CaB2O4 in P63 by DFT-r2SCAN => conduction-band effective mass parallel to the ab plane 7.5 m₀, c-axis electron effective mass 1.7 m₀
GdPSe3S in #2 by r2SCAN+rVV10 => net magnetization 0.00 Bohr magnetons per atom
C3H9B3Cl9N3Si3 in R3c by r2SCAN+rVV10 => electron density-of-states effective mass 0.72 m₀, conduction band effective density of states Nc at 300 K 1.5e+19 cm^-3, ΔE to next CB 0.23 eV, hole mass 49 m₀, density of states effective mass of holes 21 m₀, effective valence band density of states (300 K) 2.5e+21 cm^-3
Sr2La6Cu3IrO16 in C2/m by DFT-HSE06 => computed direct band gap 1.61 eV
La7AgBr12 in R-3 by r2SCAN+rVV10 => net magnetization 0.00 Bohr magnetons per atom
Hf5PdSn3 in #193 by DFT-r2SCAN => density of states at the Fermi level 0.63 per eV per atom
Ba2PdThO6 in #225 by DFT-r2SCAN => highest NQR transition frequency for O 1.72 MHz
PaPu4O10 in #87 by r2SCAN+U => density of states at the Fermi level 0.46 per eV per atom
LiPb2BrCl4 in #12 by r2SCAN+rVV10 => effective mass of electrons 0.41 m₀
Sr2Ag4ZnGa3 in #115 by DFT-r2SCAN => ε2^inter(3 eV) 4.1, ε2^inter(5 eV) 4.3
Sc2ZrSi2 in #127 by DFT-r2SCAN => density of states at the Fermi level 0.71 per eV per atom
Cs2SiF6 in #225 by DFT-r2SCAN => 5p-projected electron count per Cs site in the occupied bands 6.0, barycentre of the filled part of the Cs 5p band referenced to the valence band edge Ev -4.03 eV, 3p-projected electron count per Si site in the occupied bands 0.6, barycentre of the filled part of the Si 3p band referenced to the valence band edge Ev -3.73 eV, 2p-projected electron count per F site in the occupied bands 5.7, barycentre of the filled part of the F 2p band referenced to the valence band edge Ev -1.56 eV
Sr3Ge4Si2 in #12 by DFT-r2SCAN => ratio of absorption cross-section to particle volume for a small sphere suspended in water at wavelengths of 400 to 700 nm 13 μm²/μm³, ratio of absorption cross-section to particle volume for a small sphere suspended in water at wavelengths of 700 to 1350 nm 11 μm²/μm³
TlIO3 in #160 by DFT-r2SCAN => effective mass of electrons 0.54 m₀
SbTeSe3 in #11 by DFT-HSE06 => computed E_gap 0.00 eV
Ca2P6O17 in P21 by DFT-r2SCAN => volume 15.1 Å3/atom
CrFeCo2 in #123 by DFT-r2SCAN => average spin moment per Cr atom including induced moments 3.17 μ_B, average spin moment per Fe atom including induced moments 2.55 μ_B, average spin moment per Co atom including induced moments 1.22 μ_B
Ba3TiIr2O9 in #194 by DFT-r2SCAN => Drude plasma frequency 1.06 eV, rms Fermi velocity ⟨v_F²⟩^(1/2) 1.49 ×10⁵ m/s, resistivity–mean free path product (ρλ) 74.2 ×10⁻¹⁶ Ω m², minimum plasma frequency 0.74 eV, highest plasma frequency ωp in any direction 1.50 eV, resistivity scaling figure of merit ρλ for the best axis 37.7 ×10⁻¹⁶ Ω m²
(NH4)2MnCl6 in I4/m by r2SCAN+U+rVV10 => formation energy from the elements -0.81 eV atom⁻¹
Au4Sn3Bi in #65, Mössbauer hyperfine parameters of 119Sn by DFT-r2SCAN => ⟨δ⟩ relative to CaSnO3 or SnO2 2.40 mm/s
Hf2VAl3 in #194 by DFT-r2SCAN => absolute local spin moment on Hf including SOC 0.18 μ_B, absolute local spin moment on V including SOC 2.04 μ_B, total spin mag. moment incl. SO coupling 2.05 μB per formula unit
LaBiCu2O2Se2 in P4mm by DFT-r2SCAN => computed E_gap 0.44 eV
VMnNiPt in Pmmm by DFT-r2SCAN => closest Ni–Pt contact distance 2.63 angstrom, closest V–Mn contact distance 2.63 angstrom
LaAgOS in #129 by DFT-r2SCAN => shear elastic modulus 38.0 GPa, E 98.3 GPa, Poisson's ratio 0.29, density ρ 6.50 g cm⁻³, K 77.2 GPa, universal anisotropy 0.40; vs measured: density 6.3 g/cm³ (directly measured, not from X-ray cell, measured density)
Ba2Zn4AlGe3 in #115 by DFT-r2SCAN => Vzz(Ba) 4.76 ×10²¹ V/m², Ba-site field-gradient asymmetry parameter 0.69, magnitude of CQ(Ba) 27.2 MHz, highest NQR transition frequency for Ba 14.6 MHz, Vzz(Al) -3.60 ×10²¹ V/m², Al-site field-gradient asymmetry parameter 0.00
CuZn2AlSe4 in #121 by r2SCAN shifted to the HSE06 gap => n(0) 2.48, clamped-ion dielectric permittivity ε(∞) 6.15, real part of the complex refractive index at 589 nm 2.66, zero-frequency electronic birefringence Δn(0) 0.005, 589 nm birefringence 0.012, absorption threshold for vertical transitions at α = 1 μm⁻¹ 2.36 eV
LaSc5Rh4 in P4/mmm by DFT-r2SCAN => shear elastic modulus 43.4 GPa, E 112 GPa, Poisson's ratio 0.29, density ρ 6.70 g cm⁻³, K 88.7 GPa, universal anisotropy 0.14
SrSnSb2 in I4/mcm by r2SCAN+rVV10 => closest Sn–Sb contact distance 2.88 angstrom, closest Sr–Sb contact distance 3.51 angstrom
Sc2Se3 in #163 by DFT-r2SCAN => electron density-of-states effective mass 2.9 m₀, conduction band effective density of states Nc at 300 K 1.2e+20 cm^-3, ΔE to next CB 0.00 eV, hole mass 0.50 m₀, density of states effective mass of holes 0.87 m₀, effective valence band density of states (300 K) 2e+19 cm^-3
ordered Zr0.5Ti1.5Co in #63 by DFT-r2SCAN => K0 141 GPa
CoFeS2 in #39 by r2SCAN+rVV10 => computed slope of the minimum direct gap vs. ln(V/V0) 1.88 eV, normalized volume derivative of the magnetic moment, (V/M)(dM/dV) 0.27, K 27.4 GPa
CsK2PuF6 in #146 by DFT-r2SCAN => formation energy from the elements -3.40 eV atom⁻¹